Task: estimate the DFT-PBEsol result for TaWMo intermetallic (space group Amm2, #38).
Answer: formation energy per atom -0.12 eV per atom

Q: What does rVV10 give for GeHfO8Ti2 (space group Pmm2, #25)?
A: The formation energy per atom is -2.82 eV per atom.